Computed values

I-substituted H/4H-SiC(0001) (one H atop each outermost Si, 3.1 H per nm² replaced), reaction H(surface) + HI(g) → I(surface) + H2(g), lateral cell area of 0.98 nm² by RPA@PBEsol//r2SCAN+rVV10 (remark: r2SCAN+rVV10 missed its lab check on metals; on the hexagonally stacked one of this polytype's two terraces) → mean energy change of the reaction on going from zero to this coverage -0.83 eV
initially clean Si(100)-p(2×2) with buckled dimers after adsorption of 5.1 I atoms per nm², reaction I(g) → I(surface), lateral cell area of 1.18 nm² by RPBE//r2SCAN+rVV10 (remark: r2SCAN+rVV10 missed its lab check on metals) → mean energy change of the reaction on going from zero to this coverage -2.42 eV
partially Br-exchanged GaN(10-10) (4.1 OH per nm² replaced by Br), originally with one OH on each top Ga and one H on each top N, reaction OH(surface) + 1/2 Br2(g) → Br(surface) + 1/2 O2(g) + 1/2 H2(g), lateral cell area of 0.99 nm² by RPBE//r2SCAN+rVV10 (remark: not checked against measurements) → mean energy change of the reaction on going from zero to this coverage 1.50 eV